* monoclinic ZrAg3Br7 [Cm]: r²SCAN+rVV10 energy above hull 49 meV/atom, cohesive energy 3.26 eV/atom, density 5.00 g/cm³